Task: estimate the r2SCAN+rVV10 result for a free-standing (112) film of 8 cation layers cut from tetragonal (P42/nmc) HfO2 (indexed on a 3.6 × 3.6 × 5.2 Å cell, with 3 × (O replaced by 2 F) on each face per 36 Å² cell) (remark: not checked against measurements; the film left that phase as it relaxed, and what it became depends on the search).
Answer: average bond length d of surface F atoms with 1 cation neighbor 1.87 Å, ⟨q$_{Bader}$⟩ for surface F coordinated by 1 cation -0.64 e, average surface M–F_2c bond length 2.14 Å, average Bader charge on surface F atoms bonded to 2 cations -0.75 e, average surface M–F_3c bond length 2.29 Å and average Bader charge on surface F atoms bonded to 3 cations -0.76 e

Task: estimate the transition-state theory on optB88-vdW//r2SCAN+rVV10 result for bis(cyclopentadienyl)dimethylhafnium adsorbed on Si(100)-(2×1), with one H on each dimer atom (1.18 nm² cell, gas at 10 Pa) (remark: not checked against measurements).
Answer: log10 θ$_{mol}$,eq (fractional, non-reactive) at 250 °C -7.5

Task: estimate the rev-vdW-DF2 result for *CH$_3$NH$_2$ → *CH$_2$NH$_2$ + *H over Ru(10$\bar{1}$1) (remark: not checked against measurements).
Answer: reaction energy at infinite separation of the adsorbed species -0.40 eV

Q: What does r2SCAN give for fcc Cu$_{0.917}$Ag$_{0.083}$ with random site occupancy?
A: The mean q$_{Bader}$(Cu) is 0.01 e and the mean q$_{Bader}$(Ag) is -0.16 e.

Q: What does r2SCAN+rVV10 give for wurtzite GaN with Lu on 16.7% of the cation sites ((0001) film at +3% biaxial strain, one quasi-random Ga40Lu8N48 cell) (remark: not checked against measurements)?
A: The static k value perpendicular to the c-axis at fixed strain is 11.00 and the ε$_{33}$^S (static) is 12.92.

Q: What does scalar-relativistic r2SCAN give for an isolated pair of neutral Na and Ni atoms (lowest electronic state found, spin-unrestricted)?
A: The 2M_S at R = 1 Å is 1, the 2M_S at R = 1.1 Å is 1, the 2M_S at R = 1.2 Å is 1, the 2M_S at R = 1.3 Å is 1, the 2M_S at R = 1.4 Å is 1 and the 2M_S at R = 1.5 Å is 1.

Q: What does RPBE ΔSCF on r2SCAN+rVV10 geometries give for a surface W atom (bonded to 10 W, and to O and Cl of the adsorbate; 0.1 Å above the adsorbate-free surface's top heavy atom) beside intact adsorbed MoO2Cl2 on pristine W(110) (at a coverage of 0.88/nm²) (remark: its lab check passed, but had no case like this; partly dissociated, with a bond stretched by over 18%; at best metastable, as a reacted form is lower)?
A: The Fermi-referenced W 4f7/2 XPS binding energy calibrated to a single measured peak is 31.67 eV and the W 4f7/2 CLS relative to the substrate component is 0.28 eV.

Task: estimate the LAK ΔSCF on r2SCAN geometries result for an O atom (neighbours Ga at 1.91 Å (which has 4 O), In at 1.99 Å (4 O), In at 2.04 Å (5 O); 2.8 Å from the defect) at an O vacancy holding one H (charge +1; as H on metal; the missing O was bonded to 2 In and 1 Ga; nearest metals Ga at 1.8 Å, In at 2.3 Å, In at 2.7 Å, Zn at 3.2 Å and In at 3.5 Å) in low-density amorphous structure of InGaZnO$_4$ at 4.75 grams per cubic centimetre (remark: not checked against measurements; a learned potential made the glass; without the cell's charged background, about 0.2 eV higher per unit of positive charge).
Answer: XPS chemical shift ΔE$_b$ of the O 1s level relative to its mean in the defect-free film 0.34 eV